Calculated properties

| Formula | Symmetry | Method | Electronic part of the relative permittivity (εel) | Lowest optical phonon frequency at Γ [cm-1] | Highest optical phonon frequency for q → 0 including the nonanalytic term [cm-1] |
|---|---|---|---|---|---|
| tetragonal Ag2AlBO4 | I-4 | B3LYP | 3.82 | 83 | 977 |